Simulation summary

pristine (0001) facet of α-phase Al2O3, surface Al atom (bonded to 5 O; 0.7 Å below the adsorbate-free surface's top heavy atom) beside reacted SiCl2 (split into Si (on O) and 2 × Cl (on Al)), coverage 0.73 per nm² by r2SCAN+rVV10 (remark: other products may be lower) => smallest bonded Al–O distance 1.71 Å, maximum Al–O bond length 2.11 Å